the reaction Ti(C2H5)CpCl2* + H* → TiCpCl2* + C2H6* on Al-terminated Al3Ti(110) was studied in rev-vdW-DF2 (remark: the barrier may be far too high, as the path may not begin at the reactant's lowest pose; the path may not begin at the reactant's pose), where its d_TS(Ti-C), breaking bond equals 2.37 Å, its C–H distance in the transition state, forming bond equals 1.58 Å, its magnitude of the TS imaginary frequency with the slab atoms held fixed equals 890 cm-1, its net Bader charge on the adsorbate in the activated complex equals -1.19 e and its zero-point energy correction to the forward activation energy equals 0.07 eV.